Task: estimate the DFT-r2SCAN result for the (100) face of MgYAl4 in Immm (film thickness 8.9 Å).
Answer: work function 4.12 eV

Q: What does PBEsol+D3(BJ) give for an Ag dopant on a Ca site (Ag_Ca) in a sheet of CaMgSbI (1 in every 8 substituted) (remark: doubtful)?
A: The work function is 5.92 eV.

Task: estimate the DFT-HSE06 result for a (10-10)-oriented slab of Ti6Bi2P (film thickness ~12 Å, plane indexed on the ordered lattice, Ta replacing the outermost Ti atoms).
Answer: work function 4.04 eV

Q: What does DFT-r2SCAN give for a (010)-oriented slab of BaSi2 (barium silicide) (roughly 8 Å in thickness, outermost Ba sites occupied by La)?
A: The work function is 3.95 eV.

Task: estimate the DFT-PBEsol result for the (11-20) face of LiRuO3 in R3c (film thickness 5.0 Å).
Answer: work function 5.43 eV

Q: What does DFT-PBEsol give for the (10-10) surface of Zr3Ru2NiGa3 in P-62m (12.3 Å film)?
A: The work function is 4.07 eV.

Task: estimate the r2SCAN+rVV10 result for the (10-10) surface of Mg6ZnIn2 in P-62m (21.0 Å film).
Answer: work function 3.96 eV

Q: What does DFT-HSE06 give for the (100) surface of AgAl in P4/nmm (4.3 Å film) (remark: doubtful)?
A: The work function is 4.25 eV.